Calculated properties

Calculations on hexagonal Hf₅CuSb₃ (P6₃/mcm, #193) with DFT (r2SCAN) yield a mass density of 12.19 g/cm^3, a formation energy with respect to competing phases of -25 meV per atom, a cohesive energy per atom of 5.40 eV per atom and a DOS(EF) of 0.42 per eV per atom.
Calculations on orthorhombic Ga₃AlO₆ (Pna2₁, #33) with DFT (r2SCAN) yield an enthalpy of formation of -2.37 eV per atom.
With r2SCAN+DMFT at 600 K with no U on the anions, we obtain for monoclinic Cu₂NiMnO₄ (C2/c, #15) (double counting: following, bands: r2scan, kelvin: 600, wavelength: 633) a theoretical paramagnetic-state gap in the dynamical mean-field theory calculation of optical properties of 1.9 eV, a reflectance at a wavelength of 633 nm from dynamical mean-field theory of 24 %, an α(633 nm) from DMFT of 1.5 per μm, a threshold energy hν for an absorption coefficient of 5 per μm (insulator, DMFT) of 2.2 eV and a DMFT solar absorptance of an insulating film 200 nm thick of 31 %.
Calculations on Ta3W2B12 (P6/mmm) with DFT (r2SCAN) yield a bulk modulus B of 306 GPa.
Calculations on the orthorhombic CsSrAsSe₄(210) surface (Pnma, #62) with r2SCAN+rVV10 yield a specific surface energy of 0.26 J m-2.
With Boltzmann equation in r2SCAN+rVV10, we obtain for rhombohedral PbPtSe₃ (R3̄, #148) a proportion of κL due to wave-like phonon tunnelling at 300 K (Boltzmann equation, r2SCAN) of 3.47 %, a ratio of largest to smallest principal lattice thermal conductivity at 300 K from the phonon Boltzmann equation at the r²SCAN level of 2.25, a minimum over directions of the lattice thermal conductivity κl at 300 K from r2SCAN Boltzmann transport of 1.21 W/mK, an average phonon linewidth-to-frequency ratio at 300 K from the Boltzmann transport equation with r2SCAN of 1.24 % and a κl,avg (300 K, phonon BTE, r2SCAN) of 2.21 W/mK.
With hybrid DFT (HSE06), we obtain for orthorhombic BePt₂O₅ (Cmcm, #63) a volume of 10.7 Å³/atom.
With the bands' velocities (r2SCAN, with PBEsol's spin-orbit correction), we obtain for HfZnAl2 (P4/mmm) (spin-orbit: if heavy) a Drude plasma energy at the r2SCAN level, with any correction for the spin-orbit interaction of 5.84 eV.